Within PET-MAD-S 1.6 (machine-learned potential), mercury zinc selenide (Hg$_3$Zn$_5$Se$_8$) (Pm) (+2% (001) biaxial strain, out-of-plane dimension fixed) is found to have a strain energy per atom of 7.399 meV per atom and a mean in-plane normal stress in the tension-positive convention of 2.260 GPa.
Within PET-MAD-S 1.6 (machine-learned potential), TaNbSb2 (Imm2) (remark: without LO-TO splitting) is found to have a maximum zone-center phonon frequency (no LO-TO splitting) of 238 cm⁻¹.
intermetallic GdNiPb (Pnma) was studied in PBE+U, where its magnetic moment equals 2.40 Bohr magnetons per atom.
GeSn$_7$ (P$\bar{4}$3m) ([110] axis strained uniaxially by +0.8%) was studied in SCAN, where its density of electronic states g(E) within roughly 0.2 eV on either side of the Fermi level equals 0.080 states/eV per atom, its strain energy per atom equals 0.384 meV per atom and its uniaxial stress (+ tensile, − compressive) equals 0.483 GPa.
Within HSE06@PBE, AsI$_3$ (R$\bar{3}$) ([1$\bar{1}$00] axis strained uniaxially by +0.8%) is found to have a calculated energy band gap of 2.83 eV. As measured, unstrained AsI3 (R-3) has a band gap of 2.31 eV (90 K, indirect, optical absorption).
Within r²SCAN, Ti2PtPdSi4 (Pm) (+1% uniaxial strain along [010]) is found to have a density of electronic states g(E) within roughly 0.2 eV on either side of the Fermi level of 0.380 states/eV per atom, a strain energy per atom of 0.405 meV per atom and a uniaxial stress (+ tensile, − compressive) of 0.966 GPa.
intermetallic Ti$_2$W$_3$Cu (C2) (at p = 12 GPa) was studied in r²SCAN, where its volume per atom equals 14.7 Å3/atom.
Within LDA, zirconium vanadium selenide (ZrVSe$_4$) (Pc) (-3.6% (001) biaxial strain, out-of-plane dimension fixed) is found to have a magnetic moment of 0.17 Bohr magnetons per atom.